Computed values

Within r²SCAN, Ta3VO10 [Amm2, No. 38] (remark: doubtful) is found to have a mean electron mass of 1.54 electron masses.